Simulation summary

CdS2Zn in R3m, no. 160 | rSCAN | calculated smallest direct gap 1.769 eV
Zr2PtNiSi4 in Pm | DFT (PBEsol) | formation energy from the elements -0.75 eV atom⁻¹
O2SnZn in P4mm, no. 99 | r2SCAN+D3(BJ) | hole effective mass m_h* harmonically averaged over directions 1.846 m0
SSb2SeTe in R3m, no. 160, -0.75% biaxial strain in the (0001) plane | PBE+D3(BJ) | ε_zz (z normal to the (0001) plane) 0.791 %
Ba4CaO5 in I4/mmm, no. 139, +1.6% biaxial strain in the (100) plane | rigid-ion Morse (force field) | volume 19.8 Å³ per atom
α-PbO2-type GeO2 | DFT (PBE) | transverse acoustic velocity v_T in polycrystalline form 4.480 km s⁻¹ | θ_D from elastic constants 695.4 K [observed: GeO2 (rutile, P42/mnm): transverse speed of sound = 4.9 km/s (298 K), Debye temperature = 773.3 K (293 K, from elastic constants, Hill average of single-crystal elastic constants, ultrasonic pulse)]
BaCl2 in Pnma, -0.75% biaxial strain in the (100) plane | DFT (PBEsol) | d_max from Cl to its first coordination shell 3.799 Å | ε_zz (z normal to the (100) plane) 0.745 %
CaMg2Sb2 in P-3m1, no. 164, +2.4% biaxial strain in the (10-10) plane | DFT (PBEsol) | static dielectric constant κ 18.0
SrO in P63/mmc | optB88-vdW | formation energy from the elements -3.16 eV atom⁻¹ [observed: SrO (Fm-3m): formation enthalpy = -141.1 kcal/mol (298 K)]
HfO2 in Pbcn, no. 60 | DFT (r2SCAN) (remark: doubtful: two programs disagree under PBEsol) | hole effective mass m_h* harmonically averaged over directions 1.885 m0 | highest Gamma-point phonon wavenumber of the calculated cell 786.8 cm⁻¹
Ru2Cu5Al5 in R3 | PET-OMat-S (machine-learned potential) | elastic stiffness coefficient c44 57.28 GPa | polycrystalline Poisson's ratio ν (Hill average) 0.353 | isotropic aggregate V_P 5.327 km s⁻¹ | transverse acoustic velocity v_T in polycrystalline form 2.540 km s⁻¹ | θ_D from elastic constants 356.9 K
HfN2Zr in C2/m, no. 12, -1.2% uniaxial strain along [010] | DFT (PBE) | cell length a 10.57 Å | b-axis lattice constant 3.246 Å | cell length c 5.623 Å | ρ 10.40 g/cm³ | mean nearest-neighbour distance 2.261 Å | d_min(Zr–first shell) 2.281 Å